Computed values

[HSE06 hybrid DFT] α-aluminium oxide, F_O-Y_Al associate, charge 0, spin 1/2, about C1 symmetry, nucleus: Al with 6 O at 1.85 to 1.98 Å, 5.41 Å from the atom with the most spin (remark: this charge is never the stable one; the isotropic part lacks core polarization): principal ²⁷Al hyperfine value (smallest in size) = 21.8 MHz, principal ²⁷Al hyperfine value (middle in size) = 21.8 MHz, principal ²⁷Al hyperfine value (largest in size) = 25.3 MHz